Computed values

compound & space group & theory & remark & ΔH_mix relative to Ni₃AgCu₂Sn₂ (Pm) and Ni₃AgCo₂Sn₂ (Pm) [meV per atom] \\
\hline
Ni6Ag2Co3CuSn4 & Cm & hybrid DFT (HSE06) & doubtful: it includes the strain energy of another functional's geometry & 5.343 \\